Computed values

When Sc substituting for Cu in Cu3N (Pm-3m) (1 in 24) is calculated with DFT-r2SCAN, the lattice constant a is 3.811 Å, the mean distance from the doped site to its 2 nearest neighbours is 2.030 Å and the change in volume per atom is 1.746 %.
We ran DFT-HSE06 on a Re substitutional on Hf in tetragonal perovskite strontium hafnate (1-in-8 replacement) (remark: doubtful: two programs disagree under PBEsol) and found that its largest spin moment on one atom is 1.740 μB.
When Cu₂Ni₅Ir (Immm, no. 71) is calculated with DFT (LDA) (remark: doubtful: the smearing may have much effect on the result), the magnetic moment is 0.00 μB per atom.
When Cd₆TeS₄Se (Cm, no. 8) is calculated with Stillinger-Weber (force field), the shear modulus (Hill average) is 34.24 GPa, the Young's modulus (Hill average) is 85.43 GPa, the highest zone-centre vibration of the computed cell is 370.6 cm⁻¹, the energy of mixing from Cd6S5Se and Cd6Te5Se in the Cm structure is 20.03 meV/atom, the Poisson's ratio (Hill average) is 0.247 and the longitudinal speed of sound in a polycrystal is 4.416 km/s.
When Cu₂AgAsSe₄ (Fmm2, no. 42) is calculated with r2SCAN+D3(BJ)-ATM, the volume is 22.4 Å³ per atom.
We ran N12 on a Ta substitutional on Sc in NiTiSc (Pnma, no. 62) (1-in-8 replacement) and found that its density of states within about 0.4 eV of the Fermi level is 0.948 states/eV per atom.
We ran DFT-HSE06 on a neutral S vacancy (site 2 of 3) in ordered W₀.₂₅Mo₀.₇₅S₀.₇₅Te₁.₂₅ (Pm, no. 6) (periodic cell with 24 atoms) and found that its computed widest gap near the Fermi level is 0.575 eV and its computed gap between filled and empty levels is 0.575 eV.
We ran r2SCAN+D3(BJ) on a two-dimensional crystal of Ga₆Se₅S (Cm, no. 8) (2 layers thick) and found that its computed band gap is 2.09 eV.